First-principles data

Crystal	Symmetry	Functional	Result
Pd4AgAu3	P2/m	r²SCAN	single-crystal elastic constant C44 62.6 GPa; single-crystal elastic constant C55 63.0 GPa; single-crystal elastic constant C66 26.6 GPa; single-crystal elastic constant C15 0.0 GPa; single-crystal elastic constant C25 -0.3 GPa; single-crystal elastic constant C35 -3.6 GPa
ZnInON	Pmc2_1	r²SCAN	magnitude of the In quadrupole coupling constant 204 MHz; maximum indium nuclear quadrupole resonance (NQR) frequency 32.7 MHz; principal component of the electric field gradient at the oxygen site 2.08 ×10²¹ V/m²; EFG asymmetry (O) 0.93; magnitude of the O quadrupole coupling constant 1.29 MHz; maximum oxygen nuclear quadrupole resonance (NQR) frequency 0.344 MHz